crystal, symmetry, method, remark, result
WC, P6_3mc, SCAN, doubtful, mean magnitude of the group velocity on the Fermi surface 3.576 10⁵ m/s
Na4Co4PAs3, Pmm2, LDA, doubtful: it includes the strain energy of another functional's geometry, ΔHf -0.41 eV per atom